Computed values

Q: What does HSE06 give for MnTe (P63/mmc, no. 194) (+1% biaxial strain in the (0001) plane)?
A: The net magnetization is 0.00 μ_B/atom.